HSE06+BSE predicts that LiLuH4 in I41/a has a median photon energy of the optical transitions of 5.699 eV.
GGA-PBEsol gives orthorhombic MnV₂B₄ in #71 (on the lattice of MnFe2B4) a density of states N(E) averaged over approximately EF ± 0.2 eV of 0.387 states/eV per atom, a spin polarization near the Fermi level of 4.29 %, a largest single-site spin moment (m_max) of 1.287 μB, a MAE (positive for easy axis) of 0.007 meV atom⁻¹, a uniaxial magnetocrystalline anisotropy constant Ku (positive for easy axis) of 0.159 MJ/m³ and an orbital part of the moment on the most strongly magnetic element of -0.014 μB.